Mn3Cr3Te8 [R-3m]
functional: HSE06 hybrid DFT
computed spin-resolved band gap (one channel): 2.27 eV

BiMgCrO5 [P2_1/c]
functional: r²SCAN+U
bulk modulus B_0: 71 GPa